Simulation summary

Formula & Space group & Functional & Result \\
\hline
tetragonal Ir3NiY2Ge4 & No. 115 & r2SCAN & resistivity times mean free path along worst axis 47.7 ×10⁻¹⁶ Ω m²; spin polarisation of current 13 % \\
rhombohedral In4HgP4S & No. 160 & r²SCAN+rVV10 & bulk over shear modulus 2.30; longitudinal sound speed 4.52 km/s; transverse sound speed 2.37 km/s; mean sound speed 2.65 km/s; Debye temperature 268 K; minimum lattice thermal conductivity 0.59 W/(m K) \\
orthorhombic BeNa2Se2 & No. 72 & r²SCAN with spin–orbit coupling & valence spin splitting 0.00 meV; valence spin splitting coefficient α 0.00 eV Å; conduction spin splitting 0.00 meV; conduction spin splitting coefficient α 0.00 eV Å \\
monoclinic CuNaKBr3 & No. 11 & HSE06 & calculated band gap 3.69 eV \\
cubic PuPdBa2O6 & No. 225 & HSE06 & calculated band gap 0.85 eV \\
Mg3TiIr2 & Fd-3m & r2SCAN & states at the Fermi level per eV per atom of its element (Ti 3d) 1.01; states at the Fermi level per eV per atom of its element (Ir 5d) 0.25 \\
NiPd4Cu3 & P4/mmm & r2SCAN & net moment 0.00 μB/atom \\
monoclinic PuPb2CsBr8 & No. 10 & r²SCAN+rVV10 & electron mass (along [101]) 3.8 m_e \\
trigonal OsCoCaO6 & No. 149 & r²SCAN+U & quadrupole coupling size (Co) 11.6 MHz; highest NQR line (Co) 2.44 MHz; field gradient Vzz (O) -3.84 ×10²¹ V/m²; field gradient's asymmetry (O) 0.57; quadrupole coupling size (O) 2.38 MHz; highest NQR line (O) 0.676 MHz \\
monoclinic PaLa2K3Se6 & No. 12 & r²SCAN+rVV10 & electrons per atom (filled shells, K 3p) 6.0; band centre from the Fermi level (filled shells, K 3p) -15.40 eV; electrons per atom (filled shells, La 5d) 1.8; electrons per atom (filled shells, La 4f) 0.2; band centre from the Fermi level (filled shells, La 4f) -3.28 eV; electrons per atom (filled shells, Pa 6d) 2.3 \\
rhombohedral Ag6ClF7 & No. 146 & r²SCAN with spin–orbit coupling & valence spin splitting 57 meV; conduction spin splitting 56 meV \\
tetragonal Cu3CoTi8 & No. 123 & r2SCAN & bulk modulus 136 GPa \\